Simulation summary

* Pt3Ag2 (P-3m1), Zn substitutional on Pt (ZnPt) (next to 3 Ag and 9 Pt), 1 in every 21 substituted: r2SCAN density of states within about 0.4 eV of the Fermi level 0.670 states/eV per atom
* MgZn2O3 (Amm2), Ga substitutional on Zn (GaZn) (site 3 of 4), 1 in every 8 substituted: r2SCAN+rVV10 substitution energy 0.5 eV
* ScAuSn, (10-10)-cut slab, film thickness ~8 Å, plane indexed on the ordered lattice, Pd replacing the outermost Au atoms: HSE06 calculated band gap 0.0 eV
* SrYSb (I4/mmm), (100) slab, 9.5 Å thick: optPBE-vdW work function 3.3 eV
* NbMoSe4 (R3m), neutral antisite Nb on the Mo sublattice (NbMo), 24-site supercell: r2SCAN density of states within about 0.4 eV of the Fermi level 0.540 states/eV per atom
* PdAu4Ag3 (I4/mmm), (100) slab, 8.1 Å thick: HSE06 work function 4.6 eV
* TiRuSi (Pnma): HSE06 (remark: doubtful: it includes the strain energy of another functional's geometry) energy of formation -1.0 eV/atom
* CaPdGa2Ge (I4mm): PBEsol volume 19 Å³/atom
* Sb3AsTe3 (C2/m), neutral interstitial Li atom (Li_i), 42-atom simulation cell, with respect to the elemental phases: PET-OMAD-S (machine-learned potential) (remark: doubtful: it includes the strain energy of another functional's geometry) defect formation energy -1.0 eV
* V2MoAu, (100)-cut slab, ca. 9 Å thick, in the ordered crystal's own setting: HISS calculated band gap 0.0 eV
* TiAu2Al, (110)-cut slab, t ≈ 9 Å, outermost Al atoms replaced with Ga: PBEsol+DMFT calculated band gap 0.0 eV
* YC (C2/m), (010) slab, 7.0 Å thick: HSE12s density of states within about 0.2 eV of the Fermi level 0.462 states/eV per atom
* AgAl3 (Pmmn): EAM (force field) volume 17 Å³/atom
* Pb5S4Se (I4/m), (110) slab, 13.3 Å thick: HSE06 electron affinity 3.2 eV
* scheelite-type CsTcO4 (I41/a): PBEsol volume 21 Å³/atom
* Pb3SnSe2Te2 (R3m), neutral antisite Te on the Se sublattice (TeSe) (next to 6 Pb), 32-atom simulation cell, with respect to the elemental phases: LDA defect formation energy 0.4 eV